Computed values

[transition-state theory on rev-vdW-DF2//r²SCAN+rVV10] bare W(110), reaction triazole → C2H2N3* + H* (by N-H scission; triazole = 1,2,4-triazole), 1.13 nm² cell, gas at 10 Pa (remark: this method missed its lab check on sticking probabilities; with estimated vibrations): log10 of the net turnover frequency in s⁻¹ at 150 °C, neglecting competing reactions = 1.2, log10 of the net turnover frequency in s⁻¹ at 250 °C, neglecting competing reactions = 3.7, log10 of the net turnover frequency in s⁻¹ at 350 °C, neglecting competing reactions = 4.4, log10 of the net turnover frequency in s⁻¹ at 450 °C, neglecting competing reactions = 4.4
[PBE0-D3(BJ)] gas-phase reaction Hf(NEt2)4 → HfH(NEt2)3 + EtN=CHMe: magnitude of the imaginary frequency at the transition state = 132 cm⁻¹, C-H distance of the breaking bond at the TS = 1.945 Å, Hf-N distance of the breaking bond at the TS = 2.417 Å, forming Hf-H bond length in the transition state = 1.941 Å
[a mean-field microkinetic model on r²SCAN+rVV10//rev-vdW-DF2 (worse than guessing on published processes)] Ir thermal ALD on Ir(111) with Ir(Me-amd)(CO)₂ as precursor, O₂ as first co-reactant and CH₃OH as second co-reactant, doses: 10 Pa for 2 s then 100 Pa for 10 s then 100 Pa for 10 s, with 5 s purges, Me-amd: N,N'-dimethylacetamidinate (remark: this model missed its lab check; the model has no sink for the precursor's carbon, so any that stays limits growth; unlimited, CVD-like growth from an endless supply of gas, with solid C favoured): net Ir loading per cycle at T = 400 °C = 28 atoms/nm²
[rev-vdW-DF2//PBE0-D3(BJ)] gas-phase reaction ScCp2Cl → ScCp2 + Cl (remark: not checked against measurements): molar reaction enthalpy at 298 K = 483.9 kJ/mol
[ωB97M-V//r²SCAN+rVV10] methylated amorphous SiO2 (a model of SiOCH), with 2.8 Si-CH3 and 1.4 OH per nm², reaction O-H* + MoF6 → O-MoF5* + HF, 1.45 nm² cell (remark: not checked against measurements; one patch of a glass that a learned potential made; the slab may have a lower form): ΔE_rxn (separated reactants → adsorbed products) = -0.54 eV, net reaction energy with reactants and products at infinite separation = -0.24 eV, E_des of the gaseous product = 0.30 eV
[transition-state theory with Eckart tunneling on ωB97M-V//ωB97X-D3(BJ)] the gas-phase reaction Hf(CH3)2Cp2 + SiH3OH → Hf(OSiH3)(CH3)2Cp + CpH, second reactant: a molecular model of a lone silanol, in its smallest model; surface modeled: silica (remark: not checked against measurements; part of the path wasn't followed, so the barrier may be higher): log10 per-collision reaction probability (HPL, 100 °C) = -15.2, log10 per-collision reaction probability (HPL, 200 °C) = -13.3, log10 per-collision reaction probability (HPL, 300 °C) = -12.0, log10 per-collision reaction probability (HPL, 400 °C) = -11.0
[harmonic transition-state theory on RPBE//rev-vdW-DF2] reaction Ta(N(CH3)2)* + H* → Ta* + HN(CH3)2* on Si-terminated TaSi2(10-12) (remark: the saddle is only one stage's, and another may be higher; DFT didn't follow the whole path): log10 of the forward reaction rate per site in s⁻¹ at unit coverages and 200 °C = -7.7, log10 of the forward reaction rate per site in s⁻¹ at unit coverages and 300 °C = -4.0, log10 of the forward reaction rate per site in s⁻¹ at unit coverages and 400 °C = -1.5, lg(k_rev/s⁻¹) at 300 °C, site-normalised, unit coverages = 8.4
[r²SCAN + transition-state theory with a kT/h prefactor] oxygen vacancy near the a-HfO₂/a-In₃GaZn₂O₈ interface, 1.2 Å into the amorphous In3GaZn2O8 from interface 1, total charge 0, reaction: the O vacancy + H2 → 2 H on its cations (remark: one path at one site in one model; not checked against measurements): log10 of the forward rate constant (s⁻¹) from the ZPE-corrected barrier at 125 °C = -1.4, log10 of the forward rate constant (s⁻¹) from the ZPE-corrected barrier at 400 °C = 4.7, decadic logarithm of the ZPVE-corrected rate constant of the reverse reaction in s⁻¹ at 125 °C = -6.9, decadic logarithm of the ZPVE-corrected rate constant of the reverse reaction in s⁻¹ at 400 °C = 1.4
[PBEsol ΔSCF on r²SCAN+rVV10 geometries] bare tetragonal W2N(001), of the β-Mo2N type, surface W atom (bonded to 3 N; 2.2 Å below the surface's top heavy atom; one of 16 alike) (remark: its lab check passed, but had no case like this; the surface is metastable, as it has a lower form; its calibration, in a metal, may not carry over): W 4f7/2 core-electron binding energy (CEBE) from EF on a scale anchored to one measured line = 31.76 eV
[r2SCAN] HfZrO4 [Pc], C on O's site next to interstitial H, an ordered alloy, in its lowest form at each charge (remark: not checked against measurements): relaxation volume for q = -3, EF at the VBM = 11.8 Å³, Ω_rel for q = -3 with EF at the conduction-band minimum = 5.6 Å³, formation energy shift per percent of tensile biaxial (001) strain, q = -3, at EF = EV = -128 meV/%, strain sensitivity of the charged-state formation energy at the VBM, q = -3, uniaxial tensile stress along [100], signed per unit tensile strain = 41 meV/%
[r2SCAN] amorphous mixed oxide of indium, gallium and zinc in the atomic proportions 2:1:1, O atom (bonded to 1 In and 2 Ga; 2.74 Å from the defect) at interstitial H (charge -1; as a hydroxyl; nearest metals In at 2.6 Å, In at 2.6 Å, Ga at 2.6 Å, In at 3.0 Å and In at 3.1 Å) (remark: such values missed their lab check; a learned potential made the glass; it may ionize in a larger cell; metals trap two of the electrons, and in HSE06 such forms are almost never as stable as charge +1; includes a lasting rearrangement of the glass): oxygen-17 quadrupolar coupling C_Q = 5.06 MHz, quadrupolar asymmetry = 0.57
[LAK + Boltzmann transport with a constant mean free path] anti-rutile Ti₂N, r2SCAN-optimized geometry (remark: not checked against measurements): transverse orbital magnetoresistance Δρ/ρ at Bλ = 100 T nm (averaged over three axes) = 1.2 %, transverse orbital magnetoresistance Δρ/ρ at Bλ = 1000 T nm (averaged over three axes) = 37 %, longitudinal orbital magnetoresistance Δρ/ρ at Bℓ = 100 T nm, averaged over three axes = 0.62 %, longitudinal orbital magnetoresistance Δρ/ρ at Bℓ = 1000 T nm, averaged over three axes = 20 %
[scalar-relativistic MP2] an isolated pair of neutral F and Mn atoms, lowest electronic state found, classical scattering by the repulsive part of the potential, by centre-of-mass energy (remark: not checked against measurements): momentum transfer cross-section σmt at a collision energy of 100 eV = 2.18 Å², momentum transfer cross-section σmt at a collision energy of 300 eV = 1.23 Å², momentum transfer cross-section σmt at a collision energy of 1000 eV = 0.618 Å², momentum transfer cross-section σmt at a collision energy of 3000 eV = 0.271 Å²
[HSE06-D3(BJ)//r²SCAN+rVV10] F-terminated m-ZrO₂(1̄11) (18.0 F nm⁻²), ligand transfer F* + TiCl4 → Cl* + TiFCl3, which hands Cl to a top Zr atom (originally bonded to 5 F and 3 O), surface area of 1.33 nm² per cell (remark: r2SCAN+rVV10 missed its lab check on barriers; a higher saddle may lie on the way; a lower path may exist; other bonds change too; the product has a lower form; the starting site has a lower form; the surface is metastable, as it has a lower form): max_(i<j) (Ej − Ei) along the reaction path, including desorption = 2.02 eV
[r2SCAN] Si at the coincidence interface of Ru(0001) with Si-terminated 3C-SiC(111), most stable site, one solute atom per 0.76 nm², matched at 4:3 surface cells, rotated by 30°, SiC strained by 1.4% and 1.4% (remark: an idealized interface, with no sites tried inside the SiC): r_min(Si–Ru) measured from the solute = 2.52 Å, r_min(Si–C) measured from the solute = 3.07 Å, distance from the Si solute to the nearest Si atom = 3.09 Å, Bader charge of solute Si = 0.45 e, atomic magnetic moment of the Si solute, Hirshfeld partitioning = 0.00 μB, V_Voronoi of the Si solute = 14.2 Å³
[scalar-relativistic r²SCAN] free pair of neutral beryllium and strontium atoms, unrestricted formalism, lowest electronic state obtained: expectation value of the total spin-squared operator S² at r = 1.4 Å = 2.21, expectation value of the total spin-squared operator S² at r = 1.5 Å = 2.28, expectation value of the total spin-squared operator S² at r = 1.6 Å = 2.30, expectation value of the total spin-squared operator S² at r = 1.8 Å = 2.23, expectation value of the total spin-squared operator S² at r = 2 Å = 2.16, expectation value of the total spin-squared operator S² at r = 2.2 Å = 2.12
[r²SCAN+rVV10] hydroxylated (1̄11) surface of monoclinic HfO₂, bearing 2.3 terminal and 2.3 bridging OH groups per square nanometre, reaction (O)2HfCl2* + H2O → (O)2HfCl(OH)* + HCl (co-reactant's ligand exchange; following O-H* + HfCl4 → O-HfCl3* + HCl and then O-H* + O-HfCl3* → (O)2HfCl2* + HCl; the grafted Hf is bonded to two O of the surface), A = 1.31 nm² per surface cell (remark: this method missed its lab check on barriers; a higher saddle may lie on the way; the products lie above the transition state; the reference surface relaxed to a lower form; the saddle covers only part of the step): ΔE‡ (from the adsorbed state) = 1.46 eV, energy of the transition state above the separated reactants = -0.13 eV, ΔE‡_overall, largest rise from any state to a subsequent one, desorption step included = 2.04 eV
[r²SCAN on r²SCAN+rVV10 geometries] clean NiSi(010) surface (indexed in Pnma with b as the shortest axis), Cl atom (in Cl3Ti; bonded to Ti, and to Ni of the surface) of reacted TiCl4 (split into Cl3Ti (on Ni and Si) and Cl (on Si)), at a coverage of 0.89/nm² (remark: the thin slab distorts; the surface is metastable, as it has a lower form; other products may be lower): initial-state Bader charge of Cl (no core hole) = -0.57 e, atoms-in-molecules (AIM) charge on Cl with the core vacancy present and its charge counted = -0.03 e, extra electrons in the adsorbate's Bader volumes with the core hole relative to the ground state (overestimate of charge transfer) = 0.66
[optB88-vdW//rev-vdW-DF2] reaction IrCl(CO)3* + Si* → Ir(CO)3* + SiCl* on Si-terminated IrSi(011) (axes b < a < c) (remark: this method puts whole depositions too far uphill): surface reaction energy ΔE, each adsorbate in its own cell = -0.51 eV
[ωB97M-V//ωB97X-D3(BJ)] gas-phase dissociation AlH(OiPr)⁺ → Al(OiPr) + H⁺ (remark: not checked against measurements): 0 K dissociation energy = 8.18 eV
[rev-vdW-DF2//PBE0-D3(BJ)] gas-phase reaction Rh2Cl2(CO)4 → Rh2Cl2(CO)3 + CO (remark: not checked against measurements): molar reaction enthalpy at 298 K = 224.7 kJ/mol
[r²SCAN ΔSCF on r²SCAN+rVV10 geometries] Si0.5Ge0.5(100)-(2×1), with one H on each dimer atom, Cl atom (bonded to Si of the surface) of reacted ClF3 (split into Cl (on Si) and 3 × F (on Si)), coverage 0.82 per nm² (remark: one random arrangement of the alloy; other products may be lower): chlorine 2p3/2 ionisation energy referred to the adsorbate-free surface's vacuum level after calibration against a single measured line = 203.76 eV
[r²SCAN+rVV10//rev-vdW-DF2] bond scission in CH₃NH₂* to give CH₃* and NH₂* on ZrSi₂(021) with Si termination (axis convention c < a < b) (remark: not checked against measurements): surface reaction energy ΔE, each adsorbate in its own cell = -2.06 eV
[r2SCAN] amorphous In-Zn oxide (In:Zn = 5:1), In atom (bonded to 5 O; 2.50 Å from the defect) at interstitial H (charge +1; as a hydroxyl; nearest metals In at 2.5 Å, In at 2.6 Å, In at 2.7 Å, In at 2.9 Å and In at 3.0 Å) (remark: such values missed their lab check, which had only other elements; a learned potential made the glass): ¹¹⁵In quadrupolar coupling constant C_Q = 323 MHz, quadrupolar asymmetry = 0.05